Calculated properties

According to ωB97X, AlGa$_{3}$P$_{2}$SbAs (P1) (P = 4 GPa) has a theoretical smallest direct gap of 5.370 eV.
At the GGA-PBEsol level, Cd$_{2}$PbK$_{2}$Te$_{4}$ (C2/m) shows a volume of 34.2 Å³/atom.
According to SevenNet-l3i5 (machine-learned potential), Cs2TaBr4I2 (I4/mmm) has a formation energy of -1.34 eV/atom.
At the vdW-DF2 level, Ag2SnGeTe4 (Fmm2) shows a volume of 37.3 Å³/atom.
At the GGA-PBEsol level, BiCu$_{2}$SbS$_{2}$F$_{4}$ (Amm2) shows a median energy of the optical transitions of 4.915 eV.
According to r²SCAN, AuAgPdSn (Ama2) has a reflectance at 589 nm of 58.50 %, a refractive index at 589 nm of 2.326, an extinction coefficient at 589 nm of 3.370 and an extinction coefficient at 193 nm of 1.775.
According to GGA-PBEsol, Sc$_{2}$Ag$_{2}$Te$_{3}$Se (Pc) (in the unit cell of Ag$_{2}$In$_{2}$Te$_{3}$Se) has a theoretical band gap of 1.50 eV.
At the HSE level, Pd$_{3}$CoTi$_{2}$Ge$_{3}$ (Amm2) shows a theoretical band gap of 0.00 eV.
According to RPA@PBEsol, Cu$_{5}$Ni (P-3m1) (remark: doubtful: it includes the strain energy of another functional's geometry) has a formation energy of 0.02 eV/atom.
At the PBEsol+SOC level, V$_{2}$U (P6/mmm) shows a theoretical band gap of 0.00 eV.
According to GGA-PBEsol, FeLuNO (P4/mmm) has a theoretical band gap of 0.00 eV.
At the HSE level, TiRh7 (Fm-3m) (+2% biaxial strain in the (110) plane) shows a volume of 14.0 Å³/atom.
According to HSE, Ga$_{2}$CoSSe$_{3}$ (P1) (remark: not the ground state; doubtful) has a mean electron effective mass of 1.88 m_e.
According to r²SCAN, Ga$_{2}$CuTi (Cmcm) has an elastic Debye temperature of 376.0 K.
According to PBEsol+SOC, MnCdSi (P4/nmm) (in the unit cell of MgMnSi) has a density of states within about 0.2 eV of the Fermi level of 0.555 states/eV per atom, a largest spin moment on one atom of 1.995 μB and a largest orbital moment on one atom, in size of 0.018 μB.
At the r²SCAN level, YRu (Pm-3m) (-2.25% uniaxial strain along [111], other dimensions held) shows a density of states within about 0.2 eV of the Fermi level of 0.631 states/eV per atom, a mean Fermi velocity of 7.191 10⁵ m/s, an energy relative to the unstrained cell of 5.219 meV/atom and a uniaxial stress, positive in tension of -4.014 GPa.